crystal, case, theory, remark, net W deposition per ALD cycle at 100 °C [atoms/nm²], net W deposition per ALD cycle at 200 °C [atoms/nm²], net W deposition per ALD cycle at 300 °C [atoms/nm²], net W deposition per ALD cycle at 400 °C [atoms/nm²]
"WCl5 + O2 + NH3 thermal ALD of W on an W(110) substrate, reactants dosed in the order listed", "doses: 10 Pa for 2 s then 100 Pa for 10 s then 100 Pa for 10 s, with 5 s purges", a mean-field microkinetic model on r²SCAN+rVV10//rev-vdW-DF2 (worse than guessing on published processes), "this model missed its lab check; saturation is unsure, as dense layers rebuild the surface; no growth of W, with solid W17O47 favoured; that may be false, as this functional puts deposition too far uphill", 0.00, 0.00, 0.00, 0.00